Computed values

4H-SiC, tin replacing carbon, 4H, hex. C site, net charge +1, 1 unpaired spin, 1E+20 defects/cc, excl. free-carrier scattering, orientation avg. / PBEsol (partly with r²SCAN force constants) + T-matrix and Boltzmann transport (remark: the same calculation in r2SCAN missed its lab check on dopants that give free carriers; leaves out scattering by the defect's spin or reorientation; rough, as its electronic state depends on the k-points; sensitive to a small gap between the defect's levels) / κ_lat at 300 K with the defects modeled as pure mass disorder: 149 W/m·K
ZnInGaO4 in R3m, Fe on Ga's site, ordered model, charge +1, 4 unpaired electrons, no free-carrier scattering, 1e20 defects/cm³, averaged over directions / PBEsol (partly with r²SCAN force constants) + T-matrix and Boltzmann transport (remark: the same calculation in r2SCAN missed its lab check on dopants that give free carriers; leaves out scattering by the defect's spin or reorientation; the change in the bonds probably reaches beyond the atoms calculated; the real, disordered material conducts heat much less well) / κ_lat at 300 K with the defects modeled as pure mass disorder: 23.1 W/m·K
corundum (Al2O3), V_O, neutral defects, 1 × 10²⁰ cm⁻³, directionally averaged / r²SCAN + T-matrix and Boltzmann transport (remark: this method missed its lab check; a lower structure may have been missed; this charge state may not be the stable one) / phonon thermal conductivity at 300 K with mean free paths limited to 20 nm by boundary scattering: 12.2 W/m·K / phonon thermal conductivity at 300 K with mean free paths limited to 100 nm by boundary scattering: 20.1 W/m·K / phonon thermal conductivity at 300 K with mean free paths limited to 1000 nm by boundary scattering: 29.7 W/m·K
w-AlN, carbon in an interstitial position, defect charge +2, conc. 1E20 cm-3, w/o free-carrier scattering, directional avg. / PBEsol (partly with r²SCAN force constants) + T-matrix and Boltzmann transport (remark: the same calculation in r2SCAN missed its lab check on dopants that give free carriers; the defect's scattering is probably a little low; from a small supercell, whose images affect the defect strongly) / phonon thermal conductivity at 300 K with mean free paths limited to 20 nm by boundary scattering: 24.6 W/m·K / phonon thermal conductivity at 300 K with mean free paths limited to 100 nm by boundary scattering: 45.2 W/m·K / phonon thermal conductivity at 300 K with mean free paths limited to 1000 nm by boundary scattering: 70.7 W/m·K
C in No. 227, fluorine in an interstitial position, defect charge +1, concentration 1e20 cm⁻³, carrier-phonon scattering not included / r²SCAN + T-matrix and Boltzmann transport (remark: this method missed its lab check on dopants that give free carriers; rough, as an atom is too loosely held to be harmonic) / phonon thermal conductivity at 300 K with mean free paths limited to 20 nm by boundary scattering: 66.3 W/m·K / phonon thermal conductivity at 300 K with mean free paths limited to 100 nm by boundary scattering: 198 W/m·K / phonon thermal conductivity at 300 K with mean free paths limited to 1000 nm by boundary scattering: 463 W/m·K